| compound | case | theory | remark | result |
|---|---|---|---|---|
| Ruddlesden-Popper phase Sr4Ti3O10 | (001) film at -0.5% biaxial strain, space group Cmce, the ideal Ruddlesden-Popper cell's axes a ≤ b | PBEsol on r²SCAN+rVV10 geometries | not checked against measurements | mean Born effective charge of Sr along a 2.47 e; mean Born effective charge of Sr along b 2.47 e; mean Born effective charge of Sr along c 2.67 e; mean Born effective charge of Ti along a 7.19 e; mean Born effective charge of Ti along b 7.19 e; mean Born effective charge of Ti along c 6.13 e |
| non-crystalline In–Ga–Zn oxide with [In]:[Ga]:[Zn] = 10:1:1 | O atom (bonded to 4 In at 2.15 to 2.21 Å), defect-free, melt-quenched sample 4 | r2SCAN | such values missed their lab check; a learned potential made the glass; the sign means little, as η is near 1 | quadrupole coupling C_Q of ¹⁷O -1.05 MHz; field-gradient asymmetry η 0.92 |
| Si(111):H (1 H per top Si) | etch step (*Si)SiH(OH)2 + HF(g) → *SiH + SiHF(OH)2(g) (HF breaking the last Si-Si back bond), 1.15 nm² surface cell | rev-vdW-DF2//r²SCAN+rVV10 | not checked against measurements | adsorption energy before reaction (negative if bound) -0.45 eV; reaction energy (from the separated reactants to the separated products) -1.21 eV; reaction energy (from the separated reactants to the adsorbed products, before desorption) -1.44 eV; desorption energy of the gaseous product 0.23 eV |
| gas-phase reaction cyclo[CH2CH2CH2CH2CH2CH2CHCH] → cyclo[CH2CH2CH2CHCHCH2CHCH] + H2 | - | ωB97M-V//PBE0-D3(BJ) | not checked against measurements | reaction enthalpy at 298 K 112.0 kJ/mol |
| Pca2₁ HfO2 with 6.25% Ti on the cation sites | -3% biaxially strained (001) film, disorder represented by a single Hf30Ti2O64 SQS, concerted polarization flip along the tetragonal pathway | r2SCAN | not checked against measurements; the tetragonal structure is no minimum here, so the path may pass by others | switching barrier 98.1 meV per formula unit; energy of the reversed state relative to the start, with the dopants left in place 2.1 meV per formula unit; spontaneous polarization (half the charge switched along c) 63.3 μC/cm² |
| the reaction Ti(CH3CH(CH2)CH3)Br3* → Ti(CH3C(CH2)CH3)Br3* + H* on Al-terminated γ-TiAl(110) | - | RPBE//rev-vdW-DF2 | this method puts whole depositions too far uphill | reaction energy (each species adsorbed separately) 0.44 eV |
| GaAs(110) (clean surface) | Hf atom (in C6H18HfN3; bonded to 3 N, and to 2 As of the surface) of the adsorbed product of the step Hf(NMe2)4 → Hf(NMe2)3* + NMe2*, surface coverage 0.74 nm⁻² | PBEsol ΔSCF on r²SCAN+rVV10 geometries | its lab check passed, but had no case like this; its calibration, in a metal, may not carry over; the product may have lower forms; less sure, as electrons probably drifted into a level that the hole pulls down; less sure for a transition metal in a compound | core-level Hf 4f7/2 binding energy (from the vacuum level of the adsorbate-free surface, calibrated to one measured line) 20.51 eV |
| gas-phase ion-pair formation e⁻ + SiBr(OMe)3 → SiBr(OMe)2⁻ + OCH3⁺ (rearranged) + e⁻ | - | B2GP-PLYP-D3(BJ)//ωB97X-D3(BJ) | not checked against measurements | thermochemical threshold energy at 0 K 10.23 eV |
| thermal-mode ALD of Mo3Si, step 1 MoCl5, step 2 SiH4, step 3 H2, on the Si-terminated Mo3Si(110) growth surface | doses: 10 Pa for 2 s then 100 Pa for 10 s then 100 Pa for 10 s, with 5 s purges | a mean-field microkinetic model on optB88-vdW//rev-vdW-DF2 (worse than guessing on published processes) | this model missed its lab check; some by-products' volatility is assumed; etching; that may be false, as this functional puts deposition too far uphill; the amount may depend on the film's assumed reach | net Mo growth per cycle (400 °C) -5.5 atoms/nm²; net Si growth per cycle (400 °C) -1.8 atoms/nm² |
| vacuum-separated ZrO2 (100) slab containing 6 cation planes and constructed from the non-centrosymmetric orthorhombic structure (space group Pca2_1) | polar axis c, 1×2 cell, bare, doped with 1 Ti for Zr per 51 Å² cell, dopants in the second cation layer | LDA on r²SCAN+rVV10 geometries | not checked against measurements; the doped film is only metastable | solution energy (taking up rutile TiO2 and giving off monoclinic ZrO2) 0.107 eV per Ti; change on doping in the vacuum-level step (face near the dopants minus far face) -0.02 eV |
| non-crystalline In–Ga–Zn oxide with [In]:[Ga]:[Zn] = 4:2:3 | O atom (bonded to 3 In and 1 Zn; 2.80 Å from the defect) at an O vacancy holding one H (charge +1; as H on metal; the missing O was bonded to 1 In, 1 Ga and 1 Zn; nearest metals Ga at 1.9 Å, Zn at 2.3 Å, In at 2.6 Å, Zn at 3.0 Å and In at 3.5 Å) | r2SCAN | such values missed their lab check; a learned potential made the glass | quadrupole coupling C_Q of ¹⁷O -2.30 MHz; field-gradient asymmetry η 0.79 |
| neutral Be atom interacting with a neutral Ar atom in vacuum | lowest-energy electronic solution found, classical scattering integral over the repulsive part of the pair potential, energy as E_CM | scalar-relativistic MP2 | not checked against measurements | momentum-transfer cross section (at 100 eV) 1.97 Å²; momentum-transfer cross section (at 300 eV) 0.896 Å²; momentum-transfer cross section (at 1000 eV) 0.340 Å²; momentum-transfer cross section (at 3000 eV) 0.117 Å² |
| gaseous AcOMe | name: methyl acetate | PBE0-D3(BJ)//ωB97X-D3(BJ) | - | vertical ionization energy 10.31 eV; adiabatic ionization energy 9.93 eV |
| germanium-I | vacancy, at the measured lattice, charge -3, spin 1/2, about C1 symmetry, nucleus: Ge with 4 Ge at 2.46 to 2.52 Å, 5.63 Å from the atom with the most spin | HSE06 | probably depends on the cell's size; sensitive to the k-mesh; the isotropic part lacks core polarization | isotropic ⁷³Ge hyperfine coupling a -7.04 MHz; axial ⁷³Ge hyperfine coupling b (A∥ = a + 2b) -0.99 MHz |
| OH(ads) on RhAl(110), mixed Al–Rh termination | surface cell area 1.01 nm² | r²SCAN+rVV10//rev-vdW-DF2 | not checked against measurements; lies above a mixture of thinner and denser layers in rev-vdW-DF2 | mean formation energy per adsorbate (5.9 per nm², against H2O(g) and H2(g)) -0.77 eV; mean formation energy per adsorbate (7.9 per nm², against H2O(g) and H2(g)) -0.82 eV |
| AlN in the NaCl (B1) structure containing 25% erbium on the metal sites | relaxed lattice parameters and positions (zero stress), one Al36Er12N48 SQS, no configurational averaging | r²SCAN+rVV10 | - | mean Bader charge of Al 2.51 e; mean Bader charge of Er 1.92 e; mean Bader charge of N -2.36 e |
| the gas-phase silylation Rh(EtCp)(chd) + SiH4 → Rh(SiH3)(chd) + EtCpH | EtCpH: 1-ethylcyclopentadiene, chd: 1,3-cyclohexadiene | ωB97M-V//ωB97X-D3(BJ) | not checked against measurements; part of the path wasn't followed, so the barrier may be higher | transition-state enthalpy at 298 K (relative to the separated reactants, singlet path, step 1 of 2) 130.2 kJ/mol |
| heavily doped InGaZnO4 (R3m) in which 1.4×10²¹ tin atoms per cm³ replace 11.1% of the gallium atoms | Ga and Zn on separate crystal planes, periodically arranged neutral dopants, cell fixed to the undoped r2SCAN one, spin-orbit interaction omitted | HSE06 on r²SCAN geometries | this method missed its lab check | optical effective mass along c (undoped host with as many electrons in rigid bands) 0.534 m_e; optical effective mass perpendicular to c (undoped host with as many electrons in rigid bands) 0.424 m_e |
| β-Si3N4(0001) with 6.0 × 10¹⁴ cm⁻² OH and 6.0 × 10¹⁴ cm⁻² NH | reaction O-H* + HfCpCl3 → O-HfCl3* + CpH (HfCpCl3 = trichloro(cyclopentadienyl)hafnium), 1.50 nm² supercell | HSE06-D3(BJ)//r²SCAN+rVV10 | not checked against measurements; the slab has a lower form | reaction energy (from the separated reactants to the adsorbed products) -0.58 eV; reaction energy (from the separated reactants to the separated products) -0.02 eV; desorption energy of the gaseous product 0.56 eV |
| InGaZnO4 in the amorphous phase | Ga atom (bonded to 4 O; 2.48 Å from the defect) at interstitial H (charge -1; as a hydroxyl; nearest metals Zn at 2.4 Å, Ga at 2.5 Å, Ga at 2.5 Å, In at 2.7 Å and Zn at 3.2 Å) | r2SCAN | not checked against measurements; a learned potential made the glass; metals trap two of the electrons, and in HSE06 such forms are almost never as stable as charge +1; includes a lasting rearrangement of the glass; without the cell's charged background, about 0.2 eV higher per unit of positive charge; with the core hole its sign may differ | initial-state Ga 1s binding-energy shift (relative to its element's mean in the defect-free film) -0.09 eV; initial-state Ga 1s binding-energy shift (relative to the same atom without the defect) -0.16 eV |
| non-crystalline In–Ga–Zn oxide with [In]:[Ga]:[Zn] = 3:2:1 | In atom (with a share of the trapped electrons; neighbours O at 2.10, 2.13, 2.35 and 2.41 Å; nearest metal In at 2.89 Å; 2.85 Å from the defect) at interstitial H (charge -1; as a hydroxyl; nearest metals Zn at 2.3 Å, In at 2.5 Å, Ga at 2.6 Å, In at 2.8 Å and In at 3.4 Å) | LAK ΔSCF on r²SCAN geometries | not checked against measurements; a learned potential made the glass; it may ionize in a larger cell; metals trap two of the electrons, and in HSE06 such forms are almost never as stable as charge +1; without the cell's charged background, about 0.2 eV higher per unit of positive charge | core-level In 3d binding-energy shift (relative to its element's mean in the defect-free film) -0.87 eV |
| gaseous CFCl | name: chlorofluoromethylene | binary-encounter-Bethe (BEB) theory on Hartree-Fock orbitals with an ωB97M-V threshold | - | peak total electron-impact ionization cross section 5.51 Å² |
| Si(CH3)3(N(CH3)2) on the (110) surface of tungsten | - | r²SCAN+rVV10//rev-vdW-DF2 | the same calculation in rev-vdW-DF2 missed its lab check | adsorption energy (negative if bound) -1.38 eV; formation energy (against CH4(g), NH3(g), SiH4(g) and H2(g)) 1.10 eV |
| SiMe3(NMe2) adsorbed on a free monolayer of MoS2, with one top S in 16 missing | molecularly adsorbed at 0.72 per nm² | r²SCAN+rVV10 | - | deformation energy of the surface 0.00 eV; deformation energy of the adsorbate 0.02 eV; interaction energy of the deformed adsorbate and surface -0.63 eV; nonlocal dispersion term of the adsorption energy -0.45 eV |